[HSE03] ordered GaSe0.5S0.5, 2D sheet, in-plane εxx = εyy = -1% (remark: doubtful): E_vac − E_CBM = 3.58 eV
[PBE0@PBE] SnPtSe4, 2D sheet, -1.2% in-plane uniaxial strain perpendicular to the shortest lattice vector: E_vac − E_CBM = 4.22 eV